r2SCAN-D4/SMD//B3LYP-D4 with 12 explicit outer waters predicts that the aqueous-phase conversion of [Sn(H3SiO4)(H2O)3]⁺ to [Sn(H3SiO4)(OH)(H2O)2] with release of H⁺ (ligand, in any protonation state: silicate) (remark: the same calculation in ωB97M-V/SMD missed its lab check; the method's mean absolute error on like measurements is 2.6 log units) has a pKa value at 25 °C of 2.0.
LC-ωPBE-D3(BJ)/SMD//B3LYP-D4 with no outer waters and a literature proton hydration energy predicts that [Y(C2H3O2)(H2O)6]2+ = [Y(C2H3O2)(OH)(H2O)5]+ + H+ (aqueous) (ligand, in any protonation state: acetate) (remark: the same calculation in ωB97M-V/SMD missed its lab check; the method's mean absolute error on like measurements is 4.1 log units) has a pKa value at 25 °C of 10.1.
ωB97M-V/SMD//B3LYP-D4 with 12 explicit outer waters gives [Co(C2H3O2)(H2O)5]2+ = [Co(C2H3O2)(OH)(H2O)4]+ + H+ (aqueous) (ligand, in any protonation state: acetate) (remark: this method missed its lab check; the method's mean absolute error on like measurements is 1.6 log units) a pKa value at 25 °C of 2.0 and a standard reaction free energy ΔG° at 25 °C of 11.6 kJ mol⁻¹.
r2SCAN-D4/SMD//B3LYP-D4 with no outer waters and a literature proton hydration energy predicts that the reaction [Pt(C2HO4)(H2O)3]⁺ ⇌ [Pt(C2O4)(H2O)2] + H2O + H⁺ in aqueous solution (ligand, in any protonation state: oxalate) (remark: the same calculation in ωB97M-V/SMD missed its lab check; the method's mean absolute error on like measurements is 4.0 log units) has a pKa value at 25 °C of -7.7.
r2SCAN-D4/SMD//B3LYP-D4 with 12 explicit outer waters predicts that the aqueous-phase conversion of [Hg(CH3N5)(OH)(H2O)2]⁺ to [Hg(CH2N5)(OH)(H2O)2] with release of H⁺ (ligand, in any protonation state: 5-aminotetrazolate) (remark: the same calculation in ωB97M-V/SMD missed its lab check; the method's mean absolute error on like measurements is 2.6 log units) has a pKa value at 25 °C of 3.2.
LC-ωPBE-D3(BJ)/SMD//B3LYP-D4 with no outer waters and a literature proton hydration energy predicts that the aqueous equilibrium [Pd(HSO4)(H2O)3]⁺ ⇌ [Pd(SO4)(H2O)3] + H⁺ (ligand, in any protonation state: sulfate) (remark: the same calculation in ωB97M-V/SMD missed its lab check; the method's mean absolute error on like measurements is 4.1 log units) has a pKa value at 25 °C of -5.5.
PBE0-D3(BJ)/SMD//B3LYP-D4 with no outer waters and a literature proton hydration energy predicts that the aqueous equilibrium [Bi(C2O4)(H2O)6]⁺ ⇌ [Bi(C2O4)(OH)(H2O)3] + 2 H2O + H⁺ (ligand, in any protonation state: oxalate) (remark: the same calculation in ωB97M-V/SMD missed its lab check; the method's mean absolute error on like measurements is 4.1 log units) has a pKa value at 25 °C of 0.3.
ωB97M-V/SMD//B3LYP-D4 with 12 explicit outer waters plus a DLPNO-CCSD(T) correction found without them gives the reaction [In(C2HO4)(H2O)5]²⁺ ⇌ [In(C2O4)(H2O)4]⁺ + H2O + H⁺ in aqueous solution (ligand, in any protonation state: oxalate) (remark: the same calculation in ωB97M-V/SMD missed its lab check; the method's mean absolute error on like measurements is 1.9 log units) a pKa value at 25 °C of -4.2.
LC-ωPBE-D3(BJ)/SMD//B3LYP-D4 with no outer waters and a literature proton hydration energy predicts that the aqueous equilibrium [Cr(C5H7O2)(H2O)4]²⁺ ⇌ [Cr(C5H7O2)(OH)(H2O)3]⁺ + H⁺ (ligand, in any protonation state: acetylacetonate) (remark: the same calculation in ωB97M-V/SMD missed its lab check; the method's mean absolute error on like measurements is 4.1 log units) has a pKa value at 25 °C of 2.0.
ωB97M-V/SMD//B3LYP-D4 with no outer waters and a literature proton hydration energy predicts that [Hf(C2H4NO2)2(OH)2(H2O)] = [Hf(C2H4NO2)2(OH)3]⁻ + H⁺ in aqueous solution (ligand, in any protonation state: glycinate) (remark: this method missed its lab check; the method's mean absolute error on like measurements is 4.1 log units) has a pKa value at 25 °C of 4.3 and a standard reaction free energy ΔG° at 25 °C of 24.7 kJ mol⁻¹.
ωB97M-V/SMD//B3LYP-D4 with no outer waters and a literature proton hydration energy gives [Al(C2H4NO2)(H2O)4]2+ = [Al(C2H4NO2)(OH)(H2O)3]+ + H+ (aqueous) (ligand, in any protonation state: glycinate) (remark: this method missed its lab check; the method's mean absolute error on like measurements is 4.1 log units) a pKa value at 25 °C of -1.6 and a standard reaction free energy ΔG° at 25 °C of -8.9 kJ mol⁻¹.
ωB97M-V/SMD//B3LYP-D4 with 12 explicit outer waters gives [Cr(H3SiO4)(H2O)5]2+ = [Cr(H3SiO4)(OH)(H2O)4]+ + H+ (aqueous) (ligand, in any protonation state: silicate) (remark: this method missed its lab check; the method's mean absolute error on like measurements is 1.6 log units) a pKa value at 25 °C of 1.3 and a standard reaction free energy ΔG° at 25 °C of 7.2 kJ mol⁻¹.
ωB97M-V/SMD//B3LYP-D4 with 12 explicit outer waters gives the aqueous equilibrium [Cr(CH3N5)(OH)(H2O)4]²⁺ ⇌ [Cr(CH3N5)(OH)2(H2O)3]⁺ + H⁺ (ligand, in any protonation state: 5-aminotetrazolate) (remark: this method missed its lab check; the method's mean absolute error on like measurements is 1.6 log units) a pKa value at 25 °C of 6.2 and a standard reaction free energy ΔG° at 25 °C of 35.1 kJ mol⁻¹.
PBE0-D3(BJ)/SMD//B3LYP-D4 with 12 explicit outer waters predicts that the aqueous equilibrium [Ce(NO3)(H2O)8]³⁺ ⇌ [Ce(NO3)(OH)(H2O)6]²⁺ + H2O + H⁺ (ligand, in any protonation state: nitrate) (remark: the same calculation in ωB97M-V/SMD missed its lab check; the method's mean absolute error on like measurements is 2.2 log units) has a pKa value at 25 °C of -6.3.
ωB97M-V/SMD//B3LYP-D4 with 12 explicit outer waters gives [Zr(C2O4)2(H2O)4] = [Zr(C2O4)2(OH)(H2O)3]⁻ + H⁺ in aqueous solution (ligand, in any protonation state: oxalate) (remark: this method missed its lab check; the method's mean absolute error on like measurements is 1.6 log units) a pKa value at 25 °C of 4.9 and a standard reaction free energy ΔG° at 25 °C of 27.8 kJ mol⁻¹.
r2SCAN-D4/SMD//B3LYP-D4 with no outer waters and a literature proton hydration energy gives [Co(C3H4N2)2(H2O)4]2+ = [Co(C3H4N2)2(OH)(H2O)3]+ + H+ (aqueous) (ligand, in any protonation state: pyrazole) (remark: the same calculation in ωB97M-V/SMD missed its lab check; the method's mean absolute error on like measurements is 4.0 log units) a pKa value at 25 °C of 9.5.
LC-ωPBE-D3(BJ)/SMD//B3LYP-D4 with no outer waters and a literature proton hydration energy predicts that the aqueous-phase conversion of [Fe(NO3)(H2O)5]⁺ to [Fe(NO3)(OH)(H2O)4] with release of H⁺ (ligand, in any protonation state: nitrate) (remark: the same calculation in ωB97M-V/SMD missed its lab check; the method's mean absolute error on like measurements is 4.1 log units) has a pKa value at 25 °C of 10.4.
ωB97M-V/SMD//B3LYP-D4 with no outer waters and a literature proton hydration energy predicts that the aqueous-phase conversion of [Au(C2O4)(H2O)2]⁺ to [Au(C2O4)(OH)(H2O)] with release of H⁺ (ligand, in any protonation state: oxalate) (remark: this method missed its lab check; the method's mean absolute error on like measurements is 4.1 log units) has a pKa value at 25 °C of -9.5 and a standard reaction free energy ΔG° at 25 °C of -54.2 kJ mol⁻¹.
r2SCAN-D4/SMD//B3LYP-D4 with 12 explicit outer waters predicts that the aqueous equilibrium [Ti(C6H4O2)2(H2O)2] ⇌ [Ti(C6H4O2)2(OH)(H2O)]⁻ + H⁺ (ligand, in any protonation state: catecholate) (remark: the same calculation in ωB97M-V/SMD missed its lab check; the method's mean absolute error on like measurements is 2.6 log units) has a pKa value at 25 °C of 1.0.
PBE0-D3(BJ)/SMD//B3LYP-D4 with 12 explicit outer waters predicts that the aqueous-phase conversion of [Fe(C5H7O2)(H2O)4]⁺ to [Fe(C5H7O2)(OH)(H2O)3] with release of H⁺ (ligand, in any protonation state: acetylacetonate) (remark: the same calculation in ωB97M-V/SMD missed its lab check; the method's mean absolute error on like measurements is 2.2 log units) has a pKa value at 25 °C of 7.9.
LC-ωPBE-D3(BJ)/SMD//B3LYP-D4 with no outer waters and a literature proton hydration energy predicts that [As(C3H3O4)(OH)2] = [As(C3H2O4)(OH)2]⁻ + H⁺ in aqueous solution (ligand, in any protonation state: malonate) (remark: the same calculation in ωB97M-V/SMD missed its lab check; the method's mean absolute error on like measurements is 4.1 log units) has a pKa value at 25 °C of 8.2.
ωB97M-V/C-PCM//B3LYP-D4 with no outer waters and a literature proton hydration energy gives the deprotonation of [CeF3(H2O)4] in water to give [CeF3(OH)(H2O)2]⁻, H2O and H⁺ (remark: the same calculation in ωB97M-V/SMD missed its lab check) a pKa value at 25 °C of 12.6.
ωB97M-V/SMD//B3LYP-D4 with 12 explicit outer waters gives the reaction [Hf(C6H4O2)(H2O)6]²⁺ ⇌ [Hf(C6H4O2)(OH)(H2O)4]⁺ + H2O + H⁺ in aqueous solution (ligand, in any protonation state: catecholate) (remark: this method missed its lab check; the method's mean absolute error on like measurements is 1.6 log units) a pKa value at 25 °C of 2.3 and a standard reaction free energy ΔG° at 25 °C of 13.0 kJ mol⁻¹.
ωB97M-V/SMD//B3LYP-D4 with no outer waters and a literature proton hydration energy gives [Y(C6H5O7)(H2O)5] = [Y(C6H4O7)(H2O)5]⁻ + H⁺ in aqueous solution (ligand, in any protonation state: citrate) (remark: this method missed its lab check; the method's mean absolute error on like measurements is 4.1 log units) a pKa value at 25 °C of 11.9 and a standard reaction free energy ΔG° at 25 °C of 67.9 kJ mol⁻¹.
ωB97M-V/SMD//B3LYP-D4 with no outer waters and a literature proton hydration energy predicts that the aqueous-phase conversion of [Ca(NO3)(H2O)6]⁺ to [Ca(NO3)(OH)(H2O)5] with release of H⁺ (ligand, in any protonation state: nitrate) (remark: this method missed its lab check; the method's mean absolute error on like measurements is 4.1 log units) has a pKa value at 25 °C of 16.1 and a standard reaction free energy ΔG° at 25 °C of 91.7 kJ mol⁻¹.
LC-ωPBE-D3(BJ)/SMD//B3LYP-D4 with no outer waters and a literature proton hydration energy gives the aqueous-phase conversion of [Ag(C2H7NO)(H2O)]⁺ to [Ag(C2H7NO)(OH)] with release of H⁺ (ligand, in any protonation state: ethanolamine) (remark: the same calculation in ωB97M-V/SMD missed its lab check; the method's mean absolute error on like measurements is 4.1 log units) a pKa value at 25 °C of 12.6.
LC-ωPBE-D3(BJ)/SMD//B3LYP-D4 with no outer waters and a literature proton hydration energy predicts that [Hf(C3H2O4)(H2O)6]2+ = [Hf(C3H2O4)(OH)(H2O)5]+ + H+ (aqueous) (ligand, in any protonation state: malonate) (remark: the same calculation in ωB97M-V/SMD missed its lab check; the method's mean absolute error on like measurements is 4.1 log units) has a pKa value at 25 °C of 1.2.
DLPNO-CCSD(T)/CBS//B3LYP-D4 plus ωB97M-V/SMD solvation with no outer waters and a literature proton hydration energy gives the acid dissociation equilibrium [Rh(NH3)(H2O)5]³⁺ ⇌ [Rh(NH3)(OH)(H2O)4]²⁺ + H⁺ in water (remark: the same calculation in ωB97M-V/SMD missed its lab check; the method's mean absolute error on like measurements is 4.4 log units) a pKa value at 25 °C of -4.7.
ωB97M-V/SMD//B3LYP-D4 with 12 explicit outer waters gives the aqueous equilibrium [TeO(C2H3O2)(OH)4]⁻ ⇌ [TeO2(C2H3O2)(OH)3]²⁻ + H⁺ (ligand, in any protonation state: acetate) (remark: this method missed its lab check; the method's mean absolute error on like measurements is 1.6 log units) a pKa value at 25 °C of 9.4 and a standard reaction free energy ΔG° at 25 °C of 53.7 kJ mol⁻¹.
PBE0-D3(BJ)/SMD//B3LYP-D4 with 12 explicit outer waters predicts that [Hf(C3H2O4)2(H2O)3] = [Hf(C3H2O4)2(OH)(H2O)2]⁻ + H⁺ in aqueous solution (ligand, in any protonation state: malonate) (remark: the same calculation in ωB97M-V/SMD missed its lab check; the method's mean absolute error on like measurements is 2.2 log units) has a pKa value at 25 °C of 3.4.
ωB97M-V/SMD//B3LYP-D4 with 12 explicit outer waters predicts that the aqueous equilibrium [Sc(C6H5O2)(H2O)6]²⁺ ⇌ [Sc(C6H4O2)(H2O)4]⁺ + 2 H2O + H⁺ (ligand, in any protonation state: catecholate) (remark: this method missed its lab check; the method's mean absolute error on like measurements is 1.6 log units) has a pKa value at 25 °C of -2.8 and a standard reaction free energy ΔG° at 25 °C of -15.8 kJ mol⁻¹.
ωB97M-V/SMD//B3LYP-D4 with 12 explicit outer waters gives the reaction [La(C6H6O7)(H2O)7]⁺ ⇌ [La(C6H5O7)(H2O)6] + H2O + H⁺ in aqueous solution (ligand, in any protonation state: citrate) (remark: this method missed its lab check; the method's mean absolute error on like measurements is 1.6 log units) a pKa value at 25 °C of -0.3 and a standard reaction free energy ΔG° at 25 °C of -1.7 kJ mol⁻¹.